Task: estimate the transition-state theory on r2SCAN+rVV10 result for the reaction SiH3CH3(g) → SiH2CH3* + H* (dissociative adsorption) at the two atoms of one dimer (bare Si and bare Si) on clean Si(001)-2×1, calculated in a cell of four dimers (1.18 nm² cell) (remark: this method missed its lab check on barriers).
Answer: log10 of the reaction rate per free site in s⁻¹ from the gas at 1 Torr and 400 °C 3.7, log10 of the reaction rate per free site in s⁻¹ from the gas at 1 Torr and 600 °C 3.3, log10 of the reaction rate per free site in s⁻¹ from the gas at 1 Torr and 800 °C 3.1, log10 of the reaction rate per free site in s⁻¹ from the gas at 1 Torr and 1000 °C 3.0, log10 of the rate coefficient in s⁻¹ for crossing the barrier out of the adsorbed state at 400 °C 10.1 and log10 of the rate coefficient in s⁻¹ for crossing the barrier out of the adsorbed state at 600 °C 10.6

Q: What does rev-vdW-DF2 give for Al(CH3)3 adsorbed on the Ru(10-11) surface (remark: some starts fell apart, so it may be short-lived)?
A: The change in zero-point energy upon adsorption is 0.03 eV, the q_Bader(ads) is 0.44 e, the work function change upon adsorption at one adsorbate per 0.93 nm² is -0.58 eV and the harmonic ν_max of the adsorbate is 3007 cm-1.

Task: estimate the HSE06 on r2SCAN geometries result for an In atom (bonded to 6 O; 3.27 Å from the defect) at interstitial H (charge -1; as H on metal; nearest metals Zn at 1.7 Å, In at 1.9 Å, Ga at 2.4 Å, Zn at 3.2 Å and In at 3.3 Å) in a-InGaZnO (In:Ga:Zn = 3:1:2) (remark: such values missed their lab check, which had only other elements; a learned potential made the glass; usually not the lowest form at this charge).
Answer: ¹¹⁵In NMR quadrupolar coupling parameter C_Q -301 MHz

Q: What does r2SCAN+rVV10 give for the reaction PH3 → PH2* + H* on Ge(100)-p(2×2) (bare surface, buckled dimers) (lateral cell area: 1.28 nm²)?
A: The dTS(P–Ge) of the bond formed in the reaction is 2.35 Å, the dTS(H–Ge) of the bond formed in the reaction is 1.81 Å, the dTS(P–H) of the bond cleaved in the reaction is 1.80 Å, the TS imaginary frequency (lower bound) is 881 cm-1 and the ZPE correction to ETS (reference: separated reactants) is -0.05 eV.

Q: What does r2SCAN+rVV10 give for the reaction O-H* + Hf(OMe)4 → O-Hf(OMe)3* + MeOH (first ligand exchange) on α-Al2O3(0001), hydroxylated, 15.3 bridging OH groups/nm² (1.37 nm² slab cell)?
A: The Bader charge of the reacting H atom at the transition state is 0.65 e and the Bader charge of the reacting Hf atom at the transition state is 2.71 e.

Q: What does optB88-vdW//rev-vdW-DF2 give for CH3CHCH2(ads) → CH3CCH2(ads) + H(ads) on TiN(100) with mixed N/Ti termination (remark: not checked against measurements)?
A: The reaction energy for separately adsorbed reactants and products is 0.96 eV.

Q: What does LDA give for polar orthorhombic ZrO2 whose cation sites are 6.25% Al and 3.12% Ge, with 1.56% of the O sites vacant to compensate (fully relaxed, one Zr29Al2GeO63 special quasirandom structure (SQS), single-domain, x_1 along the long axis and x_3 along P, with P referenced to fluorite) (remark: not checked against measurements; the polar phase is strongly distorted)?
A: The stiffness coefficient C11 is 331 GPa, the stiffness coefficient C22 is 392 GPa, the stiffness coefficient C33 is 403 GPa, the stiffness coefficient C23 is 142 GPa, the stiffness coefficient C13 is 117 GPa and the stiffness coefficient C12 is 139 GPa.

Q: What does r2SCAN-D4//ωB97X-D3(BJ) give for the removal of one oxygen atom from an isolated CO2 molecule to leave CO (remark: not checked against measurements)?
A: The D_0 is 5.85 eV.

Q: What does harmonic transition-state theory on RPBE//rev-vdW-DF2 give for the reaction Al(CH3)2Cl* + TaCl5* → Al(CH3)2Cl2* + TaCl4* on the Al-terminated Al3Ta(110) surface (remark: further bonds break past the saddle)?
A: The log10 k_fwd (s⁻¹ per site, unit coverages) at 200 °C is 4.2, the log10 k_fwd (s⁻¹ per site, unit coverages) at 300 °C is 5.7 and the log10 k_fwd (s⁻¹ per site, unit coverages) at 400 °C is 6.8.

Q: What does rev-vdW-DF2 give for NiCp adsorbed on Al/Ni-terminated NiAl(110) precovered with 2.1 I per nm² (simulation cell of 0.94 nm² in the surface plane)?
A: The shortest nickel-nickel bond from adsorbate to surface is 2.41 Å, the shortest Ni–Al bond length between adsorbate and surface is 2.46 Å, the Ni-C bond length of the adsorbed species is 2.11 Å and the d(C–C) in the adsorbate is 1.43 Å.

Q: What does r2SCAN ΔSCF on r2SCAN+rVV10 geometries give for a C atom (in C5H5Mg; bonded to H, 2 C and Mg; one of 5 alike) of reacted MgCp2 (split into C5H5Mg (on O) and C5H5 (on Si)) on dehydrated amorphous SiO2 surface exposing strained silicon atoms and bearing 1.4 free OH groups per square nanometer (areal coverage of 0.69 per square nanometer) (remark: not checked against measurements; one small patch, and a learned potential made the glass; the surface is metastable, as it has a lower form; other products may be lower)?
A: The C 1s core-level shift with respect to C bound to H, 2 C and Mg in gas-phase magnesocene is 0.27 eV, the initial-state part of the C 1s shift (relative to C bonded to H, 2 C and Mg in gaseous MgCp2) is 0.75 eV and the final-state (screening) part of the C 1s shift (relative to C bonded to H, 2 C and Mg in gaseous MgCp2) is -0.48 eV.

Task: estimate the harmonic transition-state theory on RPBE//rev-vdW-DF2 result for the TaNF3(a) → TaF3(a) + N(a) step on an ε-TaN(10-11) slab terminated by N.
Answer: decadic logarithm of the forward rate coefficient in s⁻¹ at 200 °C -27.8, decadic logarithm of the forward rate coefficient in s⁻¹ at 300 °C -20.7, decadic logarithm of the forward rate coefficient in s⁻¹ at 400 °C -15.7 and lg(k_rev/s⁻¹) at 300 °C, site-normalised, unit coverages -13.9

Q: What does ωB97M-V with measured sublimation enthalpies give for the reaction Ir(C2H4)2(acac)(g) + 23/2 N2O(g) → Ir(s) + 2 C2H4(g) + 5 CO2(g) + 23/2 N2(g) + 7/2 H2O(g) (acac: acetylacetonate) (remark: this method missed its lab check)?
A: The ΔH(298 K) of reaction is -35.69 eV.

Q: What does transition-state theory on rev-vdW-DF2//r2SCAN+rVV10 give for tetrakis(tert-butoxo)hafnium adsorbed on a full inhibitor layer of (dimethylamino)trimethylsilane (bound by SiMe3(NMe2) + H* → SiC3H9* + C2H7N; 2.5 per nm²) on a-HfO2 (6.7 OH/nm²) (lateral cell area: 1.19 nm²) (remark: not checked against measurements; crowded by its periodic images; one patch of a glass that a learned potential made; with estimated vibrations)?
A: The decadic logarithm of the molecular desorption rate constant in s⁻¹ at 150 °C is 12.2.

Q: What does PBE0-D3(BJ)/SMD//B3LYP-D4 with 12 explicit outer waters give for [SbF2(OH)4]⁻ + HF = [SbF3(OH)3]⁻ + H2O (aqueous) (remark: not checked against measurements, and ωB97M-V/SMD's mean absolute error on binding constants is 1.8 log units)?
A: The log Keq at 25 °C is 3.1.

Q: What does ωB97M-V//PBE0-D3(BJ) give for the gas-phase reaction SiH(NMe2)3 + NH3 → Si(NH2)(NMe2)3 + H2?
A: The ΔH_rxn at 298 K is -56.1 kJ mol⁻¹, the G(products) − G(reactants) at 298 K and 1 bar is -48 kJ mol⁻¹, the G(products) − G(reactants) at 500 K and 1 bar is -43 kJ mol⁻¹ and the G(products) − G(reactants) at 700 K and 1 bar is -41 kJ mol⁻¹.

Q: What does PBEsol + non-self-consistent spin-orbit coupling on rescaled r2SCAN geometries give for a free-standing [111] nanowire (d = 0.61 nm) of W (Im-3m, No. 229) (longitudinal transport at 300 K, 5 atoms per period) (remark: not checked against measurements)?
A: The ballistic conductance is 5.97 G₀, the ballistic conductance per unit cross-sectional area is 1.61 ×10¹⁵ S/m², the area-normalized ballistic conductance relative to bulk is 1.85 and the fraction of bulk conductivity at the same constant scattering time is 1.03.

Q: What does HSE06 ΔSCF on r2SCAN geometries give for a Ga atom (with a share of the trapped electrons; neighbours O at 1.86, 1.91 and 1.95 Å; nearest metal In at 2.60 Å; 2.54 Å from the defect) at an O vacancy holding one H (charge -1; as H on metal; the missing O was bonded to 2 In, 1 Ga and 1 Zn; nearest metals In at 2.0 Å, Zn at 2.0 Å, Ga at 2.5 Å, In at 2.6 Å and Zn at 3.1 Å) in a-InGaZnO (In:Ga:Zn = 1:3:6) (remark: not checked against measurements; a learned potential made the glass; the structure isn't a minimum in HSE06; metals trap two of the electrons, and in HSE06 such forms are almost never as stable as charge +1; includes a lasting rearrangement of the glass; without the cell's charged background, about 0.2 eV higher per unit of positive charge)?
A: The ΔBE(Ga 2p) relative to the Ga mean in the defect-free film is -0.56 eV.

Task: estimate the r2SCAN-D4//ωB97X-D3(BJ) result for the reaction InBr2I(g) + e⁻ → InBr2⁻(g) + I(g) (remark: not checked against measurements).
Answer: thermodynamic energy threshold E_thr at 0 K -0.67 eV

Q: What does LDA give for polar orthorhombic (Pca21) Hf0.75Zr0.25O2 with uncompensated vacancies on 6.25% of the O sites (stress-free, one quasi-random Hf24Zr8O60 cell, single domain, axis 1 the long one and 3 along the polarization as counted from fluorite) (remark: not checked against measurements)?
A: The e33 is -2.00 C/m², the e31 is -0.89 C/m², the e32 is -1.33 C/m², the e15 is -0.04 C/m² and the e24 is 0.70 C/m².

Task: estimate the r2SCAN result for H2 as a molecular interstitial in an amorphous InGaZnO4 model obtained by cooling at 270 K ps⁻¹ (averaged over sites lining the voids) (remark: a learned potential made the glass; not checked against measurements).
Answer: lowest single-hop diffusion barrier for H2 (q = 0) 0.69 eV and lowest single-hop barrier for H2 dissociation into a metal-bound H and a hydroxyl in charge state 0 0.47 eV

Q: What does scalar-relativistic r2SCAN give for a two-atom system of uncharged Mn and Cu in free space (lowest-energy state found, separate α and β spatial orbitals)?
A: The number of excess majority-spin electrons at a distance of 2.2 Å is 6.

Q: What does optB88-vdW//rev-vdW-DF2 give for the reaction RhO(EtCp)* → RhO* + (EtCp)* on Rh(211) (remark: this method puts whole depositions too far uphill; a bond is so stretched that an adsorbate may be little more than its pieces)?
A: The reaction energy for separately adsorbed reactants and products is -0.08 eV.

Q: What does r2SCAN give for polar orthorhombic (Pca21) ZrO2 with Ca on 6.25% of the cation sites and compensating vacancies on 3.12% of the O sites (stress-free, one quasi-random Zr30Ca2O62 cell, uniform polarization reversal with the polar and spacer layers swapping roles) (remark: not checked against measurements; the polar phase is strongly distorted; includes an atom's hop to another site)?
A: The energy barrier to polarisation reversal, ΔEb is 29.3 meV per formula unit, the energy difference between the reversed and initial states at fixed dopant positions is 13.7 meV per formula unit and the ferroelectric polarization Ps along c, half of the total reversal 2P_s is 37.8 μC/cm2.

Task: estimate the transition-state theory on rev-vdW-DF2//r2SCAN+rVV10 result for the reaction PH3 → PH2* + H* (opening one of the surface's Si-Ge bonds) on Si0.5Ge0.5(100)-(2×1), with one H on each dimer atom (1.22 nm² cell, gas at 10 Pa) (remark: this method missed its lab check on sticking probabilities; one random arrangement of the alloy; the product can fall back, so it assumes a further step that takes 1 s).
Answer: log10 of the net turnover frequency in s⁻¹ at 150 °C, neglecting competing reactions -14.8, log10 of the net turnover frequency in s⁻¹ at 250 °C, neglecting competing reactions -11.8, log10 of the net turnover frequency in s⁻¹ at 350 °C, neglecting competing reactions -10.0 and log10 of the net turnover frequency in s⁻¹ at 450 °C, neglecting competing reactions -9.9

Q: What does RPBE give for the Al adatom on Al/V-terminated D022 Al3V(112) (ideal bulk termination) (remark: not checked against measurements; uses lower magnetic states in which it wasn't relaxed; this ideal face wouldn't be stable in equilibrium)?
A: The E_form^eff (T = 300 °C, vs. bulk crystal at exact stoichiometry) is 0.67 eV.

Q: What does rev-vdW-DF2//r2SCAN+rVV10 give for the reaction Zn (adatom) + In (top layer) → Zn (top layer) + In (adatom) (an adatom's exchange into the top layer) on bare InAs(110) surface (1.57 nm² slab cell) (remark: not checked against measurements)?
A: The energy of the products relative to the reactants is -0.35 eV.

Task: estimate the rev-vdW-DF2 result for the reaction Al(CH3)Br2* → Al(CH3)Br* + Br* on Al/Sc-terminated Al3Sc(111) (remark: this method puts whole depositions too far uphill).
Answer: reaction energy for separately adsorbed reactants and products -0.19 eV

Q: What does LDA give for an antiparallel bilayer of SnSe2 on ZrSe2 in AbC AcB stacking (sites lettered from the bottom, anions in capitals, strained to a common lattice) (remark: not checked against measurements)?
A: The interlayer distance between facing atomic planes is 2.821 Å, the potential step ΔV (upper minus lower vacuum) is 109.8 mV, the interlayer shear frequency ωS in the rigid-layer model is 17.5 cm-1 and the interlayer breathing frequency ωLB in the rigid-layer model is 34.3 cm-1.

Q: What does HSE06 give for O_i point defect near the interface of a-SiO2 on a-InGaZnO4 (1.1 Å from interface 2 in a-InGaZnO4, bonded to 3 In for q = +2 and to 1 Ga + 2 Zn for q = -2) (remark: one site in one model; the glass itself may hold the carrier; the defect moves or rebonds away from this site; not converged with the cell's size; this method missed its lab check; includes rebonding)?
A: The configuration-coordinate difference ΔQ between the 0 and -2 charge states is 24.4 amu^½ Å.

Q: What does rev-vdW-DF2 give for CH3CH2C adsorbed on the Mo(321) surface?
A: The q_Bader(ads) is -0.99 e, the work function change upon adsorption at one adsorbate per 1.11 nm² is -0.29 eV and the harmonic ν_max of the adsorbate is 3005 cm-1.

Q: What does HSE06 give for Cu_{Al} in yttrium aluminum nitride (YAl3N4) (Cm, No. 8) (chemically ordered alloy, 2a site, 4 N neighbors, mean bond length 1.96 Å)?
A: The nearest-neighbour Cu–N distance, charge state +4 is 1.89 Å, the off-centre displacement of the Cu atom at charge +4 is 0.73 Å, the nearest-neighbour Cu–N distance, charge state +3 is 1.91 Å, the off-centre displacement of the Cu atom at charge +3 is 0.66 Å, the nearest-neighbour Cu–N distance, charge state -1 is 1.94 Å and the off-centre displacement of the Cu atom at charge -1 is 0.52 Å.